Calculated properties

* second transition state in the aqueous cleavage of the Si-N bond of SiF3-NH2 (a cluster model of silicon nitride) by F⁻, 3 further explicit waters, etchant at 1 mol/L, associative path; at this point: Si-O forms: B3LYP-D4/C-PCM Si–N distance to the leaving group 1.770 Å, magnitude of the imaginary vibrational frequency 81 1/cm, r(Si–O, forming) 2.678 Å, angle θ between the incipient bond and the bond to the leaving group (LG) 84 °
* third intermediate in the aqueous cleavage of the Si-N bond of Si(NH2)2F-NHSiH3 (a cluster model of silicon nitride) by water (helped by H2SO4), 3 further explicit waters, etchant at 1 mol/L, its parts already together, associative path; at this point: adduct: B3LYP-D4/C-PCM Si–N distance to the leaving group 1.759 Å
* second intermediate in the aqueous cleavage of the Si-N bond of Si(CH3)(NH2)2-NHSiH3 (a cluster model of SiCN) by water (helped by H3PO4), 3 further explicit waters, etchant at 1 mol/L, associative path; at this point: adduct: B3LYP-D4/C-PCM Si–N distance to the leaving group 1.758 Å, interatomic distance between Si and O in the new bond 1.671 Å, ∠(new ligand–central atom–leaving group) 118 °
* second intermediate in the aqueous cleavage of the Si-N bond of Si(NHSiH3)2(OH)-NHSiH3 (a cluster model of silicon nitride) by HF with H3O⁺, 3 further explicit waters, etchant at 1 mol/L, its parts already together, associative path; at this point: adduct: B3LYP-D4/C-PCM Si–N distance to the leaving group 1.958 Å, interatomic distance between Si and F in the new bond 1.715 Å, ∠(new ligand–central atom–leaving group) 177 °
* transition state of the gas-phase reaction Si(CH3)3(NHSi(CH3)3) + cyclo[OSiH2OSiH2OSiH2] → Si(CH3)3(NHSiH2OSiH2OSiH2OSi(CH3)3), singlet path; second reactant: a molecular model of a siloxane ring of three Si; surface modeled: silica: ωB97X-D3(BJ) length of the developing silicon–nitrogen bond 1.80 Å, BO_Mayer(Si–N) of the forming bond 0.86
* first intermediate in the aqueous cleavage of the Si-N bond of Si(NH2)3-NH2 (a cluster model of silicon nitride) by HF with H3PO4, 3 further explicit waters, etchant at 1 mol/L, its parts already together, associative path; at this point: adduct: B3LYP-D4/C-PCM Si–N distance to the leaving group 1.952 Å, interatomic distance between Si and F in the new bond 1.726 Å, ∠(new ligand–central atom–leaving group) 176 °
* first transition state in the aqueous cleavage of the Si-N bond of Si(NH2)2F-NHSiH3 (a cluster model of silicon nitride) by water (helped by acetic acid), 3 further explicit waters, etchant at 1 mol/L, associative path; at this point: Si-O forms: B3LYP-D4/C-PCM Si–N distance to the leaving group 1.697 Å, magnitude of the imaginary vibrational frequency 126 1/cm, r(Si–O, forming) 2.389 Å, angle θ between the incipient bond and the bond to the leaving group (LG) 84 °
* second intermediate for Si-N bond breaking in wet etching of silicon nitride by aqueous HF<sub>2</sub>⁻ (cluster model Si(NH<sub>2</sub>)<sub>2</sub>(OH)-NH<sub>2</sub>), 3 further explicit waters, etchant at 1 mol/L, associative path; at this point: adduct: B3LYP-D4/C-PCM Si–N distance to the leaving group 1.981 Å, interatomic distance between Si and F in the new bond 1.721 Å, ∠(new ligand–central atom–leaving group) 177 °
* second intermediate in the aqueous cleavage of the Si-N bond of Si(NH2)3-NHSi(NH2)3 (a cluster model of silicon nitride) by acid hydrolysis with H3O⁺, 3 further explicit waters, etchant at 1 mol/L, associative path; at this point: adduct: B3LYP-D4/C-PCM Si–N distance to the leaving group 1.765 Å, interatomic distance between Si and O in the new bond 1.732 Å, ∠(new ligand–central atom–leaving group) 96 °
* first intermediate in the aqueous cleavage of the Si-N bond of Si(NH2)2(OH)-N(SiH3)2 (a cluster model of silicon nitride) by HF with H3O⁺, 3 further explicit waters, etchant at 1 mol/L, its parts already together, associative path; at this point: adduct: B3LYP-D4/C-PCM Si–N distance to the leaving group 1.760 Å, interatomic distance between Si and F in the new bond 1.739 Å, ∠(new ligand–central atom–leaving group) 95 °
* the second transition state in the aqueous cleavage of the Si-N bond of Si(NHSiH3)3-NH2 (a cluster model of silicon nitride) by NH2OH (by its O), 3 further explicit waters, etchant at 1 mol/L, associative path; at this point: Si-N breaks: B3LYP-D4/C-PCM Si–N distance to the leaving group 2.545 Å, magnitude of the imaginary vibrational frequency 127 1/cm
* intermediate in the aqueous cleavage of the Si-N bond of Si(NH2)(OH)2-N(SiH3)2 (a cluster model of silicon nitride) by F⁻, 3 further explicit waters, etchant at 1 mol/L, associative path; at this point: adduct: B3LYP-D4/C-PCM Si–N distance to the leaving group 1.771 Å, interatomic distance between Si and F in the new bond 1.771 Å, ∠(new ligand–central atom–leaving group) 90 °
* the second transition state in the aqueous cleavage of the Si-N bond of SiF3-N(SiH3)2 (a cluster model of silicon nitride) by H3PO4, 3 further explicit waters, etchant at 1 mol/L, associative path; at this point: H transfer: B3LYP-D4/C-PCM Si–N distance to the leaving group 1.814 Å, magnitude of the imaginary vibrational frequency 1027 1/cm
* first transition state in the aqueous cleavage of the Si-N bond of Si(NH2)F2-N(SiH3)2 (a cluster model of silicon nitride) by HF with H3O⁺, 3 further explicit waters, etchant at 1 mol/L, its parts already together, associative path; at this point: Si-F forms and H transfer: B3LYP-D4/C-PCM Si–N distance to the leaving group 1.668 Å, magnitude of the imaginary vibrational frequency 42 1/cm, r(Si–F, forming) 3.171 Å, angle θ between the incipient bond and the bond to the leaving group (LG) 82 °
* intermediate in the aqueous cleavage of the Si-N bond of Si(OH)3-NH2 (a cluster model of silicon nitride) by acid hydrolysis with H3O⁺, no further explicit waters, etchant at 1 mol/L, associative path; at this point: adduct: B3LYP-D4/C-PCM Si–N distance to the leaving group 1.881 Å
* first intermediate in the aqueous cleavage of the Si-N bond of SiF3-NHSiH3 (a cluster model of silicon nitride) by HF with acetic acid, 3 further explicit waters, etchant at 1 mol/L, its parts already together, associative path; at this point: adduct: B3LYP-D4/C-PCM Si–N distance to the leaving group 1.711 Å
* the first intermediate in the aqueous cleavage of the Si-N bond of Si(OH)3-NH2 (a cluster model of silicon nitride) by water, 4 further explicit waters, in pure water, associative path; at this point: adduct: B3LYP-D4/C-PCM Si–N distance to the leaving group 1.940 Å
* TS1 for cleavage of the Si–N bond of Si(NH<sub>2</sub>)<sub>2</sub>F–NHSiH<sub>3</sub> (silicon nitride cluster model) by aqueous H<sub>3</sub>PO<sub>4</sub>, 3 further explicit waters, etchant at 1 mol/L, associative path; at this point: Si-O forms: B3LYP-D4/C-PCM Si–N distance to the leaving group 1.688 Å, magnitude of the imaginary vibrational frequency 51 1/cm, r(Si–O, forming) 2.819 Å, angle θ between the incipient bond and the bond to the leaving group (LG) 79 °
* SiH<sub>3</sub>N(CH<sub>3</sub>)<sub>2</sub> + CH<sub>3</sub>OH → SiH<sub>3</sub>OCH<sub>3</sub> + HN(CH<sub>3</sub>)<sub>2</sub> protolysis transition state in the gas phase, on the singlet potential energy surface: ωB97X-D3(BJ) length of the Si-N bond being cleaved 1.86 Å, MBO of the breaking Si–N bond 0.79, length of the H-O bond being cleaved 1.24 Å, MBO of the breaking H–O bond 0.46, length of the developing silicon–oxygen bond 2.07 Å, BO_Mayer(Si–O) of the forming bond 0.48
* third transition state in the aqueous cleavage of the Si-N bond of SiF3-N(SiH3)2 (a cluster model of silicon nitride) by acid hydrolysis with H3O⁺, 3 further explicit waters, etchant at 1 mol/L, associative path; at this point: H transfer: B3LYP-D4/C-PCM Si–N distance to the leaving group 1.805 Å, magnitude of the imaginary vibrational frequency 891 1/cm
* the first intermediate in the aqueous cleavage of the Si-N bond of Si(NH2)F2-NH2 (a cluster model of silicon nitride) by F⁻, 3 further explicit waters, etchant at 1 mol/L, associative path; at this point: adduct: B3LYP-D4/C-PCM Si–N distance to the leaving group 1.734 Å, interatomic distance between Si and O in the new bond 1.897 Å, ∠(new ligand–central atom–leaving group) 88 °
* second transition state for Si-N bond cleavage in the silicon nitride cluster model Si(OH)<sub>3</sub>-N(SiH<sub>3</sub>)<sub>2</sub> by H<sub>2</sub>SO<sub>4</sub> in water, 3 further explicit waters, etchant at 1 mol/L, its parts already together, associative path; at this point: Si-N breaks: B3LYP-D4/C-PCM Si–N distance to the leaving group 2.436 Å, magnitude of the imaginary vibrational frequency 177 1/cm
* intermediate in the aqueous cleavage of the Si-N bond of Si(OH)3-NHCH3 (a cluster model of SiCN) by acid hydrolysis with H3O⁺, 3 further explicit waters, etchant at 1 mol/L, associative path; at this point: adduct: B3LYP-D4/C-PCM Si–N distance to the leaving group 1.928 Å
* gas-phase reaction Si(CH3)3(NHSi(CH3)3) + Si(O)(OSiH3)2 → Si(CH3)3(NHSi(OSiH3)2(OSi(CH3)3)), second reactant: a molecular model of a silanone, which is an Si=O; surface modeled: silica: ωB97X-D3(BJ) distance between the Si and N atoms of the reacting bond in the first reactant 1.73 Å, MBO(Si–N) for the reacting bond in the first reactant 1.08, partial charge on the reacting silicon atom of the first reactant (Hirshfeld) 0.42 e
* intermediate in the aqueous cleavage of the Si-N bond of Si(NHSiH3)3-NH2 (a cluster model of silicon nitride) by HF, 3 further explicit waters, etchant at 1 mol/L, associative path; at this point: adduct: B3LYP-D4/C-PCM Si–N distance to the leaving group 1.991 Å, interatomic distance between Si and F in the new bond 1.747 Å, ∠(new ligand–central atom–leaving group) 179 °
* fourth intermediate in the aqueous cleavage of the Si-N bond of Si(NH2)2F-NHSiH3 (a cluster model of silicon nitride) by H3PO4, 2 further explicit waters, etchant at 1 mol/L, associative path; at this point: adduct: B3LYP-D4/C-PCM Si–N distance to the leaving group 1.809 Å
* fourth intermediate in the aqueous cleavage of the Si-N bond of Si(NHSiH3)2F-NHSiH3 (a cluster model of silicon nitride) by water (helped by H2PO4⁻), 3 further explicit waters, etchant at 1 mol/L, associative path; at this point: adduct: B3LYP-D4/C-PCM Si–N distance to the leaving group 1.990 Å, interatomic distance between Si and O in the new bond 1.696 Å, ∠(new ligand–central atom–leaving group) 85 °
* TS1 for cleavage of the Si–N bond of Si(NHSiH<sub>3</sub>)(OH)<sub>2</sub>–NHSiH<sub>3</sub> (silicon nitride cluster model) by aqueous H<sub>3</sub>PO<sub>4</sub>, 3 further explicit waters, etchant at 1 mol/L, associative path; at this point: Si-O forms: B3LYP-D4/C-PCM Si–N distance to the leaving group 1.868 Å, magnitude of the imaginary vibrational frequency 39 1/cm, r(Si–O, forming) 2.723 Å, angle θ between the incipient bond and the bond to the leaving group (LG) 178 °
* third intermediate in the aqueous cleavage of the Si-N bond of Si(NH2)3-NHSiH3 (a cluster model of silicon nitride) by acetic acid, 3 further explicit waters, etchant at 1 mol/L, associative path; at this point: adduct: B3LYP-D4/C-PCM Si–N distance to the leaving group 1.831 Å
* second transition state in the aqueous cleavage of the Si-N bond of Si(NH2)2F-N(SiH3)2 (a cluster model of silicon nitride) by acid hydrolysis with H3O⁺, 3 further explicit waters, etchant at 1 mol/L, associative path; at this point: H transfer: B3LYP-D4/C-PCM Si–N distance to the leaving group 1.739 Å, magnitude of the imaginary vibrational frequency 461 1/cm
* the gas-phase reaction Si(CH3)3(NHSi(CH3)3) + HOSiH2OSiH2OH → Si(CH3)3(OSiH2OSiH2OH) + Si(CH3)3(NH2), second reactant: a molecular model of a pair of neighbouring silanols; surface modeled: silica: ωB97X-D3(BJ) distance between the Si and N atoms of the reacting bond in the first reactant 1.73 Å, MBO(Si–N) for the reacting bond in the first reactant 1.08, partial charge on the reacting silicon atom of the first reactant (Hirshfeld) 0.42 e, H-O distance (shorter reacting bond in the second reactant) 0.96 Å, H-O Mayer bond order (shorter reacting bond in the second reactant) 0.94, H-O distance (longer reacting bond in the second reactant) 0.97 Å
* the third transition state in the aqueous cleavage of the Si-N bond of Si(NH2)3-NHSiH3 (a cluster model of silicon nitride) by OH⁻ with N(CH3)4⁺, 3 further explicit waters, etchant at 1 mol/L, its parts already together, associative path; at this point: H transfer: B3LYP-D4/C-PCM Si–N distance to the leaving group 1.927 Å, magnitude of the imaginary vibrational frequency 632 1/cm